{"formula": "one Pt atom on free-standing pristine graphene, at 4% biaxial tension", "case": "where it lands", "xc": "r2SCAN+rVV10", "remark": "this method missed its lab check", "out-of-plane distance from the center plane of the sheet [angstrom]": 2.00}
{"formula": "single Y atom on freestanding pristine monolayer MoS₂ in the 1H phase", "case": "where it lands", "xc": "r2SCAN+rVV10", "remark": "this method missed its lab check", "out-of-plane distance from the center plane of the sheet [angstrom]": 2.96}
{"formula": "one Na atom on free-standing graphene with a 21.8° tilt boundary of pentagons and heptagons", "case": "where it lands", "xc": "r2SCAN+rVV10", "remark": "this method missed its lab check", "out-of-plane distance from the center plane of the sheet [angstrom]": 2.08}
{"formula": "one Sn atom on free-standing graphene with a divacancy whose 4 rim atoms are replaced by N and O in turn", "case": "at the transition state for passing through", "xc": "r2SCAN+rVV10", "out-of-plane distance from the center plane of the sheet [angstrom]": 0.21, "Q_B(Sn) [e]": 1.89, "local magnetic moment on the Sn atom from Hirshfeld partitioning [μ_B]": 0.00, "total magnetic moment [μ_B]": 0, "minimum Sn–N distance [angstrom]": 2.02, "minimum Sn–O distance [angstrom]": 2.06}
{"formula": "one Ir atom on free-standing pristine graphene, at 6% biaxial tension", "case": "at the transition state for passing through", "xc": "r2SCAN+rVV10", "out-of-plane distance from the center plane of the sheet [angstrom]": 1.30, "Q_B(Ir) [e]": 0.46, "local magnetic moment on the Ir atom from Hirshfeld partitioning [μ_B]": 0.77, "total magnetic moment [μ_B]": 1, "minimum Ir–C distance [angstrom]": 1.96, "sheet deformation energy [eV]": 5.36}
{"formula": "isolated Zn atom on suspended graphene with a 555-777 reconstructed double vacancy", "case": "where it lands", "xc": "r2SCAN+rVV10", "remark": "this method missed its lab check", "out-of-plane distance from the center plane of the sheet [angstrom]": 3.17}
{"formula": "one Pb atom on suspended single-layer 1T-PtS₂ with a closest-spaced pair of V_S, one per face", "case": "where it lands", "xc": "r2SCAN+rVV10", "remark": "this method missed its lab check", "out-of-plane distance from the center plane of the sheet [angstrom]": 2.13}
{"formula": "single Sb atom on free-standing monolayer 1H-MoS₂ with a single Mo vacancy", "case": "where it lands", "xc": "r2SCAN+rVV10", "remark": "this method missed its lab check", "out-of-plane distance from the center plane of the sheet [angstrom]": 2.65}
{"formula": "one Mn atom on suspended graphene with a C mono-vacancy under 4% tensile biaxial strain", "case": "where it lands", "xc": "r2SCAN+rVV10", "remark": "this method missed its lab check", "out-of-plane distance from the center plane of the sheet [angstrom]": 0.88}
{"formula": "single Ir atom on a freestanding h-BN monolayer with a tetravacancy made by removing one boron atom and its three nearest neighbours", "case": "where it lands", "xc": "r2SCAN+rVV10", "remark": "this method missed its lab check", "out-of-plane distance from the center plane of the sheet [angstrom]": 0.07}
{"formula": "one Nb atom on substrate-free monolayer 1H-MoS₂ with a Mo-centred vacancy complex that includes all six S neighbours, three from each face", "case": "where it lands", "xc": "r2SCAN+rVV10", "remark": "this method missed its lab check", "out-of-plane distance from the center plane of the sheet [angstrom]": 0.63}